Computed values

GGA-PBEsol predicts that the (100) surface of MgTe (P42/mnm) (11.6 Å film) has an ionization energy of 6.11 eV.
HISS gives the (11-20) surface plane of HgNa2K2As2 (R-3m) (8.0 Å film) an ionization energy of 3.43 eV.
HSE06 gives the (010) surface plane of BiAlCa2O6 (P21/c) (5.6 Å film) an ionization energy of 6.09 eV.
HSE06 predicts that the (001) surface plane of AlSc6N7 (C2/m) (13.8 Å film) has an ionization energy of 4.15 eV.
r²SCAN+rVV10 gives the (100) surface plane of CrNa2KO4 (I-42m) (11.5 Å film) an ionization energy of 3.96 eV.
r²SCAN predicts that the (100) surface plane of NbTiO4 (Pmma) (5.8 Å film) has an ionization energy of 4.05 eV.
sX-LDA gives a sheet of CaBi2O4 (R-3m) (2 layers) an ionization energy of 4.98 eV.
HSE06 gives the (100) surface plane of Sn2GeSiO8 (Imm2) (9.7 Å film) an ionization energy of 8.39 eV.
GGA-PBEsol predicts that neutral antisite Ga on the B sublattice (GaB) in a sheet of GaBNP (32-atom cell) has an ionization energy of 5.31 eV.
GGA-PBEsol predicts that the (010) surface plane of HgSbTeI (Cm) (8.5 Å film) has an ionization energy of 4.93 eV.
HSE06 gives a sheet of Mn2GeI6 an ionization energy of 6.55 eV.
optB88-vdW predicts that the (110) surface plane of SrH4N2 (I41/amd) (9.6 Å film) has an ionization energy of 4.48 eV.
rVV10 predicts that an ultrathin sheet of Pt3VS4Se4 (Pm) (2 layers) (remark: doubtful) has an ionization energy of 5.48 eV.
r²SCAN predicts that the (010) surface plane of EuH2 (Pnma) (5.4 Å film) has an ionization energy of 1.74 eV.
r²SCAN predicts that the (010) surface plane of ZnCaBaAs2 (Cmc21) (8.5 Å film) has an ionization energy of 2.13 eV.
GAM predicts that the (11-20) surface plane of Al3InAs3Sb (P3m1) (6.2 Å film) has an ionization energy of 5.03 eV.